Calculated properties

Se8Sn3Zr (P-1) / rVV10 / density of states within about 0.4 eV of the Fermi energy: 0.341 states/eV per atom
As2Hf6Mn (P-62m), Si_As center, site fraction 1/6 / DFT (PBEsol) / density of states within about 0.4 eV of the Fermi energy: 0.838 states/eV per atom / spin polarization near E_F: -0.09 % / net spin magnetic moment per cell: 2.022 μB / maximum atom-resolved spin moment: 0.563 μB
Cu2SbTe3 (Cc) / r2SCAN meta-GGA / density of states within about 0.4 eV of the Fermi energy: 0.478 states/eV per atom
Cm3CdO4 (R-3m), neutral V_Cd center, simulation box of 32 atoms / PBEsol+SOC (remark: doubtful) / density of states within about 0.4 eV of the Fermi energy: 0.496 states/eV per atom
MgPd4Sn2 (R-3m), Pt_Pd center (5-fold site), site fraction 1/16 / r2SCAN+rVV10 / density of states within about 0.4 eV of the Fermi energy: 0.439 states/eV per atom
TiCrC2 (P63/mmc), neutral Cr vacancy, 32-atom cell / DFT (PBEsol) / density of states within about 0.4 eV of the Fermi energy: 0.415 states/eV per atom
Cr3Mn3Te8 (R-3m) / DFT (PBEsol) / density of states within about 0.4 eV of the Fermi energy: 0.711 states/eV per atom / spin polarization near E_F: -25.95 % / maximum atom-resolved spin moment: 4.085 μB
ClCuIO2Sr2 (I4mm), neutral V_I center, simulation box of 35 atoms / MGGAC / density of states within about 0.4 eV of the Fermi energy: 0.102 states/eV per atom